Calculated properties

PBE gives orthorhombic GeSi₂Ta₂Zr [Cmmm] (at 15 GPa) a calculated E_gap of 0.0 eV.